crystal & symmetry & system & theory & remark & result \\
\hline
surface-hydroxylated α-Al₂O₃(0001) with bridge-bonded OH at an areal density of 15.3 nm⁻² & - & band of the bend of OH bonded to two Al (the higher in wavenumber of 2 such; one mode per cell) at the reacting site after the step O-H* + RuCp2 → O-Ru(C5H5)* + CpH, 1.4 nm² surface cell & r2SCAN+rVV10 & not checked against measurements; the product may have lower forms; less sure, as it couples to atoms that were held & surface-normal component of the infrared intensity per cell 20 km/mol \\
ZrO₂:(Al,Ta) in the polar Pca2₁ phase, on 6.25% and 6.25% of cation sites respectively & - & epitaxially strained to the (001) plane of the polar phase at 0% biaxial strain, in its own lowest-energy orientation, single Zr₂₈Al₂Ta₂O₆₄ SQS & r2SCAN+rVV10 & not checked against measurements & pseudocubic lattice parameter, shortest axis 5.019 angstrom; intermediate pseudocubic lattice constant 5.057 angstrom; longest pseudocubic axis 5.273 angstrom \\
Co & #225 & He–vacancy complex, ferromagnetic host, He at a vacancy site surrounded by 12 Co atoms, energy includes creating the vacancy, He reference: He gas & r2SCAN on rescaled RPBE geometries & not checked against measurements; this functional tends to overestimate metals' moments & solution energy E_sol excluding zero-point energy 3.79 eV; energy of solution E_sol corrected for zero-point vibrations using RPBE frequencies 3.86 eV \\
Pt at the [001] Σ13 (510) symmetric tilt grain boundary in bcc Mo & - & replacing the least crowded molybdenum atom, one solute atom for every 0.76 nm² & r2SCAN & this method missed its lab check & impurity segregation energy with respect to the substitutional position in bulk Mo (negative = attractive) -1.01 eV \\
amorphous Ga-Zn-O with Ga:Zn = 5:1 & - & Ga atom (neighbours O at 1.85, 1.88, 1.98 and 2.16 Å; H at 1.62 Å; nearest metal Ga at 2.83 Å; 1.62 Å from the defect) at an O vacancy holding one H (charge 0; as H on metal; the missing O was bonded to 3 Ga and 1 Zn; nearest metals Ga at 1.6 Å, Ga at 1.9 Å, Ga at 2.0 Å, Zn at 2.6 Å and Ga at 3.5 Å) & r2SCAN & a learned potential made the glass; this form is never the stable one in HSE06 & s-orbital spin population in the atom's PAW sphere 0.022 electrons; spin-up minus spin-down p occupancy of the atom's PAW sphere 0.030 electrons; n_d↑ − n_d↓ in the atom's PAW sphere 0.005 electrons \\
NbSi₂ & #180 & vacancy-mediated Li diffusion, substitutional on the Si site, paired with V_Si & RPBE on r2SCAN geometries & the same calculation in r2SCAN missed its lab check & extrinsic diffusion activation energy (fixed vacancy concentration) 0.69 eV \\
monoclinic HfO₂ & #14 & (La_Hf–F_O) defect complex, charge +1, spin 1/2, on the O site with 3 Hf at a mean 2.08 Å, about C1 symmetry, nucleus: La with 6 O at 2.28 to 2.43 Å and 1 F at 2.32 Å, part of the defect, 2.35 Å from the atom with the most spin & HSE06 & the isotropic part lacks core polarization & principal ¹³⁹La hyperfine coupling of smallest magnitude 80.8 MHz; intermediate-magnitude principal value of the HFC tensor A(¹³⁹La) 81.6 MHz; largest-magnitude principal value of the ¹³⁹La hyperfine tensor 203 MHz \\
reaction Ru(dmbd)* → Ru* + dmbd* on Al/Ru-terminated RuAl(110) & - & dmbd: 2,3-dimethylbutadiene & r2SCAN+rVV10//rev-vdW-DF2 & this method puts whole depositions too far uphill; the slab's lower magnetic state isn't used & surface reaction energy ΔE, each adsorbate in its own cell 0.24 eV \\
the reaction Ti(N(CH3)2)2Cl2* + H* → Ti(N(CH3)2)2Cl* + HCl* on Si-terminated C54-TiSi2(111) precovered with 13.9 H per nm² & - & 1.36 nm² cell & rev-vdW-DF2 & this method missed its lab check on clean surfaces' barriers; the surface itself rearranges; the barrier may be too high, as the path starts above the reactants' lowest state; the layer rearranges into a higher form than its reference, and a lower one may exist; may include a further rebuilding of the surface & activation energy E_a (reference: reactants adsorbed separately) 2.23 eV \\
pristine Ta(110) & - & C atom (in C4H12NSi; bonded to 3 H and Si) of reacted SiMe2(NMe2)2 (split into C4H12NSi (on Ta), C2H5N (on Ta) and H (on Ta)), 0.81 nm⁻² coverage & RPBE ΔSCF on r2SCAN+rVV10 geometries & its lab check passed, but had no case like this; other products may be lower & C 1s binding energy (referenced to the Fermi level, calibrated to one measured line) 284.20 eV \\
Ga on Si's site near the interface of SiO2 on the polar faces of Al0.25Ga0.75N & - & 1.8 Å into the amorphous SiO2 from interface 1, the metal face, (0001), of Al0.25Ga0.75N against SiO2, at a site bonded to 4 O & HSE06 & one site in one model; shallow levels aren't counted & preferred charge state in the p-type limit (Fermi level at the Al₀.₂₅Ga₀.₇₅N VBM) 1 e; stable charge state for the Fermi level at the Al₀.₂₅Ga₀.₇₅N conduction band minimum -1 e \\
dissociation of adsorbed Ru(CH₂CHCH₂)₂ into adsorbed Ru(CH₂CHCH₂)(CH₂CHCH) and H on Ru(0001) & - & - & harmonic transition-state theory on RPBE//rev-vdW-DF2 & - & log10 of the forward rate coefficient in s⁻¹ at 200 °C 10.6; log10 of the forward rate coefficient in s⁻¹ at 300 °C 11.0; log10 of the forward rate coefficient in s⁻¹ at 400 °C 11.3; common logarithm of the rate constant of the back reaction in s⁻¹ per site, at 300 °C and unit coverages 5.5 \\